## PdPb2 (space group I4/mcm), (101) surface, 6.7 Å film
DFT-PBEsol results
average nearest-neighbor distance ⟨dNN⟩: 2.792 angstrom
z_max − z_min of the slab's atomic positions: 4.962 angstrom
separation of the closest pair of atoms: 2.746 angstrom

## RuCuAl4 (space group R-3m), (11-20) surface, 6.2 Å film
DFT-PBE results
average nearest-neighbor distance ⟨dNN⟩: 2.484 angstrom
z_max − z_min of the slab's atomic positions: 4.295 angstrom
separation of the closest pair of atoms: 2.453 angstrom

## nickel trialuminide (space group Pnma), (010) facet, d_slab = 11.0 Å
DFT-PBEsol results
average nearest-neighbor distance ⟨dNN⟩: 2.398 angstrom
z_max − z_min of the slab's atomic positions: 9.806 angstrom
separation of the closest pair of atoms: 2.344 angstrom

## Mo2 Si6 W1 (space group Immm), (001) facet, d_slab = 9.6 Å
DFT-PBEsol results
average nearest-neighbor distance ⟨dNN⟩: 2.552 angstrom
z_max − z_min of the slab's atomic positions: 7.881 angstrom
separation of the closest pair of atoms: 2.506 angstrom

## B2 nickel monoaluminide, (110) facet, d_slab = 12.1 Å
DFT-PBEsol results
average nearest-neighbor distance ⟨dNN⟩: 2.447 angstrom
z_max − z_min of the slab's atomic positions: 10.29 angstrom
separation of the closest pair of atoms: 2.388 angstrom

## Pb2 S1 Se1 (space group Pmmn), (100) facet, d_slab = 8.6 Å
DFT-PBE results
average nearest-neighbor distance ⟨dNN⟩: 2.775 angstrom
z_max − z_min of the slab's atomic positions: 6.498 angstrom
separation of the closest pair of atoms: 2.736 angstrom

## La1 P2 Ru2 (space group I4/mmm), (101) facet, d_slab = 11.3 Å
DFT-PBEsol results
average nearest-neighbor distance ⟨dNN⟩: 2.459 angstrom
z_max − z_min of the slab's atomic positions: 10.19 angstrom
separation of the closest pair of atoms: 2.234 angstrom

## Ge1 Nb1 Sc1 Si1 (space group Pmc2₁), (010) facet, d_slab = 10.4 Å
DFT-PBEsol results
average nearest-neighbor distance ⟨dNN⟩: 2.560 angstrom
z_max − z_min of the slab's atomic positions: 9.522 angstrom
separation of the closest pair of atoms: 2.483 angstrom

## HfNi2Si2 (space group I4/mmm), (100) surface, 3.7 Å film
DFT-PBEsol results
average nearest-neighbor distance ⟨dNN⟩: 2.311 angstrom
z_max − z_min of the slab's atomic positions: 2.380 angstrom
separation of the closest pair of atoms: 2.219 angstrom

## N4 Nb1 Ti2 Zr1 (space group R3m), (112̄0) facet, d_slab = 6.1 Å
DFT-PBEsol results
average nearest-neighbor distance ⟨dNN⟩: 2.028 angstrom
z_max − z_min of the slab's atomic positions: 4.710 angstrom
separation of the closest pair of atoms: 1.917 angstrom

## WGeSi (space group I4mm), (110) surface, 7.0 Å film
DFT-PBE results
average nearest-neighbor distance ⟨dNN⟩: 2.552 angstrom
z_max − z_min of the slab's atomic positions: 5.126 angstrom
separation of the closest pair of atoms: 2.498 angstrom

## zirconium titanate (space group P2₁/m), (010) facet, d_slab = 7.7 Å
DFT (r2SCAN) results
average nearest-neighbor distance ⟨dNN⟩: 1.862 angstrom
z_max − z_min of the slab's atomic positions: 6.241 angstrom
separation of the closest pair of atoms: 1.800 angstrom